Simulation summary

Within DFT-PBEsol, a neutral Zn vacancy in RbTlZn2Sb2 [P-3m1] (24-atom cell) (remark: doubtful: the moment doesn't fit the electron count, so bands are partly filled on this k-mesh) is found to have a total magnetization of the cell of 1.164 Bohr magnetons and a highest spin moment of any atom of 0.101 Bohr magnetons.

Within AM05, Zn substituting for Al in Al2O3 [Pbcn] (1 in 16) is found to have a total magnetization of the cell of 1 Bohr magnetons and a highest spin moment of any atom of 0.174 Bohr magnetons.

Br substituting for V (site 2 of 3) in Ba2V3O9 [P21] (1 in 6) was studied in r2SCAN+D3(BJ)-ATM, where its total magnetization of the cell equals 2 Bohr magnetons and its highest spin moment of any atom equals 0.837 Bohr magnetons.

A vanadium substitutional on silicon in zinc-blende Si0.5Ge0.5 (1-in-27 replacement) was studied in DFT-PBEsol (remark: doubtful: the moment doesn't fit the electron count, so bands are partly filled on this k-mesh), where its total magnetization of the cell equals 1.75 Bohr magnetons and its highest spin moment of any atom equals 1.421 Bohr magnetons.

A neutral gallium-on-arsenic antisite defect (GaAs) (site 2 of 3) in ordered GaP0.375As0.625 [#3] (calculated in a cell of 32 atoms) was studied in DFT-PBEsol (remark: doubtful: the moment doesn't fit the electron count, so bands are partly filled on this k-mesh), where its total magnetization of the cell equals 0.885 Bohr magnetons and its highest spin moment of any atom equals 0.101 Bohr magnetons.

An yttrium substitutional on strontium (YSr) (site 3 of 3) in strontium scandium oxide (Sr3Sc4O9) [#146] (1-in-6 replacement) was studied in TM, where its total magnetization of the cell equals 1 Bohr magnetons and its highest spin moment of any atom equals 0.082 Bohr magnetons.

Within r2SCAN+D3(BJ), a copper substitutional on calcium (CuCa) in calcium aluminum oxide (Ca2Al2O5) [#46] (1-in-8 replacement) is found to have a total magnetization of the cell of 1 Bohr magnetons and a highest spin moment of any atom of 0.659 Bohr magnetons.

Within DFT (LDA), a neutral Na-on-Mn antisite in Na2MnSnSe4 [P-4] (32-atom cell) is found to have a total magnetization of the cell of 4 Bohr magnetons and a highest spin moment of any atom of 4.588 Bohr magnetons.

Within r2SCAN+D3(BJ), a lead substitutional on gallium (PbGa) in GaSBr [#31] (1-in-8 replacement) is found to have a total magnetization of the cell of 1 Bohr magnetons and a highest spin moment of any atom of 0.312 Bohr magnetons.

Within r2SCAN+rVV10, aluminum iron silicide (AlFe9Si6) [#12] (dopants far apart) (remark: doubtful) is found to have a total magnetization of the cell of 30.39 Bohr magnetons.

A sodium substitutional on calcium (NaCa) in calcium copper fluoride (CaCuF5) [#2] (1-in-4 replacement) was studied in HSE03 (remark: not the ground state; doubtful: the cells may be in different spin or electronic states, so their differences needn't come from the stated change), where its total magnetization of the cell equals 3 Bohr magnetons.

Within DFT-PBEsol, a neutral cesium vacancy defect (VCs) in cesium manganese bromide (CsMnBr3) [#194] (calculated in a cell of 30 atoms) (remark: not the ground state) is found to have a total magnetization of the cell of 29 Bohr magnetons and a highest spin moment of any atom of 4.329 Bohr magnetons.